- PbSb2Te4, sheet: DFT-LDA average two-dimensional elastic modulus E2D 83.04 N/m
- S2Sn, sheet: DFT (PBE) average two-dimensional elastic modulus E2D 65.27 N/m